HfTiN (space group P3m1), O substitutional on N, 1/9 substitution
functional: AM05
remark: doubtful: it includes the strain energy of another functional's geometry
ΔE_sub: -1.3 eV

L12 TiCo3 (space group Pm-3m), Ta substitutional on Ti, 1/8 substitution
functional: PET-OMat-S (machine-learned potential)
ΔE_sub: 0.1 eV

Sr2MgGa3Al4 (space group C222), Si substitutional on Ga (5-fold site), 1/9 substitution
functional: BLYP
remark: doubtful: it includes the strain energy of another functional's geometry
ΔE_sub: 0.4 eV

ordered SnMoS3.5Te0.5 (space group Cm), Se substitutional on S (site 4 of 5), 1/28 substitution
functional: r2SCAN+SOC
remark: doubtful: it includes the strain energy of another functional's geometry
ΔE_sub: 0.3 eV

ordered VSnS2.5Se1.5 (space group Pm), Cl substitutional on Se (site 2 of 3), 1/6 substitution
functional: PET-OMat-S (machine-learned potential)
remark: doubtful: it includes the strain energy of another functional's geometry
ΔE_sub: -1.5 eV

Mg2YPd (space group Cmcm), Pt substitutional on Pd, 1/6 substitution
functional: BEEF-vdW
ΔE_sub: -0.7 eV

Hf2Ti3C4 (space group C2/m), O substituting for C (next to 1 Hf and 5 Ti), 1 in 12
functional: r2SCAN
ΔE_sub: -3.8 eV

La12AgAl3 (space group P4/mmm), Ga substitutional on Al (site 2 of 2), 1/6 substitution
functional: HSE06
ΔE_sub: -0.3 eV